[rSCAN] cubic K3ScF6 (Fm-3m): formation energy = -3.5 eV per atom
[vdW-DF2] monoclinic MgZn2Cl6 (C2/m) (remark: doubtful: it includes the strain energy of another functional's geometry): formation energy = -1.7 eV per atom
[r2SCAN] tetragonal Ta5Mn4Co (P4/mmm) (remark: doubtful: it includes the strain energy of another functional's geometry): formation energy = -0.1 eV per atom
[HSE06] hexagonal SrNiCuSi (P6_3mc) (remark: doubtful: it includes the strain energy of another functional's geometry): formation energy = -0.4 eV per atom